Simulation summary

tetragonal VZrSi (001) in P4/nmm by PBEsol → work function 3.0 eV
tetragonal GdLaO2 (101) in I41/amd by r²SCAN → work function 2.2 eV
rhombohedral Sn2Pb2P3 (0001) in R-3m by r²SCAN+rVV10 → work function 3.9 eV
cubic CoV6Si (211) in Pm-3, no spin by r²SCAN → work function 4.2 eV
orthorhombic Hf2Sb3Te (011) in Pnnm by r²SCAN+rVV10 → work function 4.7 eV
KSrBi2 in C2/m, (001) surface by r²SCAN → work function 2.5 eV
tetragonal Ir5NiSc2B2 (101) in P4/mbm, no spin by r²SCAN → work function 3.9 eV
tetragonal Fe2LaSi2 (103) in I4/mmm by r²SCAN → work function 3.6 eV